Computed values

* α-cristobalite SiO2(101) with single silanols (one OH per surface Si) at 4.9 per nm², reaction O-Ni(C5H5)* + HCOOH → O-Ni(O2CH)* + CpH (co-reactant's ligand exchange; following O-H* + NiCp2 → O-Ni(C5H5)* + CpH; the grafted Ni is bonded to one O of the surface), 1.63 nm² surface cell: HSE06-D3(BJ)//r2SCAN+rVV10 (remark: r2SCAN+rVV10 missed its lab check on barriers; a barrierless path may exist; a higher saddle may lie on the way; a spin crossing wasn't calculated; the path ends above the lowest product, and the step's own rise may be far lower) max(Ej − Ei) over all states i and later states j of the reaction path, including the desorbed state 1.52 eV
* Ge(111) capped by a monolayer of H, one on each topmost Ge, etch step (*Ge)Ge(OH)3 + H(g) → *Ge• + GeH(OH)3(g) (H• breaking the last Ge-Ge back bond), 1.25 nm² surface cell: HSE06-D3(BJ)//r2SCAN+rVV10 with a CCSD(T) cluster correction (remark: this method missed its lab check on barriers; no saddle was found; semilocal DFT tends to lower or remove radicals' barriers) largest cumulative energy rise from any state to a later one on the reaction and desorption pathway 0.37 eV
* Ru(10-10) bearing 1.1 terrace F per nm², etch step *Ru + *F → RuF(g) (the Ru is an adatom, and takes F from the terrace), 0.92 nm² surface cell: RPBE//r2SCAN+rVV10 (remark: not checked against measurements; its electronic state is in doubt; r2SCAN+rVV10's magnetism here may be an artefact; the open-shell product is less sure; the saddle may be that of another motion) largest cumulative energy rise from any state to a later one on the reaction and desorption pathway 5.11 eV
* inward diffusion of O at the Al-terminated γ-TiAl(110) surface, indices of the four-atom cell, the most weakly bound atom of an adsorbed layer of 10.2 O atoms/nm² (7 per cell), with the others left on the surface, from its most stable site on the surface to that up to 2.15 Å deep: r2SCAN+rVV10 on rescaled rev-vdW-DF2 geometries (remark: not checked against measurements; the slab may have a lower magnetic state; the saddle leads to a state with another adatom moved) overall ΔE‡ (no ZPE correction) 1.03 eV
* hydroxylated monoclinic HfO2(-111) with 2.3×10¹⁴ cm⁻² terminal and 2.3×10¹⁴ cm⁻² bridging OH groups, reaction O-H* + O-Sn(NMe2)3* → (O)2Sn(NMe2)2* + HNMe2 (later ligand exchange; following O-H* + Sn(NMe2)4 → O-Sn(NMe2)3* + HNMe2; the grafted Sn is bonded to two O of the surface), 1.31 nm² surface cell: RPBE//r2SCAN+rVV10 (remark: r2SCAN+rVV10 missed its lab check on barriers; other bonds change too) max(Ej − Ei) over all states i and later states j of the reaction path, including the desorbed state 1.14 eV